Simulation summary

1. Fe at the Σ3 (111)[1-10] symmetric tilt grain boundary in fcc Cu, substituting for Cu 2.1 Å from the boundary plane, one solute atom per 0.66 nm²: r2SCAN meta-GGA (remark: this method missed its lab check) solute binding energy relative to a substitutional site in bulk Cu, negative if bound 0.00 eV